Computed values

At the r2SCAN on HSE06 geometries level, the complex formed by an Al-for-Si substitution and a H interstitial defect in α-quartz silicon dioxide (charge +1, spin 1/2, about C1 symmetry, nucleus: O with 2 Si at 1.59 to 1.63 Å, 2.62 Å from the atom with the most spin) (remark: HSE06, which gave the structure, may spread the hole too far; in a test radical the isotropic part was over 25% off the all-electron value) shows a Fermi contact hyperfine coupling a_iso of ¹⁷O of -2.53 MHz and an electron–nuclear dipolar coupling constant T for ¹⁷O (A∥ = A_iso + 2T) of -5.78 MHz.
According to DD-PBE0 on HSE06 geometries, a Ru interstitial defect in monoclinic hafnia (charge -1, spin 1/2, about C1 symmetry, nucleus: O with 3 Hf at 2.06 to 2.14 Å, 2.83 Å from the atom with the most spin) (remark: this charge is never the stable one) has a Fermi contact hyperfine coupling a_iso of ¹⁷O of -12.9 MHz, an electron–nuclear dipolar coupling constant T for ¹⁷O (A∥ = A_iso + 2T) of -3.37 MHz, an eQV_zz/h at the ¹⁷O nucleus of 1.05 MHz and a N↑ − N↓ in the atom's Voronoi cell of 0.030 electrons.